DFT results

bare W(110) slab, surface W atom (bonded to H and 10 W; level with the adsorbate-free surface's top heavy atom) beside intact adsorbed ZnEt2, adsorbed at a surface density of 0.88 × 10¹⁴ per cm² by r2SCAN ΔSCF on r2SCAN+rVV10 geometries (remark: its lab check passed, but had no case like this; at best metastable, as a reacted form is lower) -> W 4f7/2 binding energy (referenced to the Fermi level, calibrated to one measured line) 31.18 eV, ΔEB(W 4f7/2) relative to the substrate line -0.21 eV, ΔBE_initial(W 4f7/2) vs. substrate peak -0.07 eV, W 4f7/2 core-level shift from the substrate line (final-state part only) -0.14 eV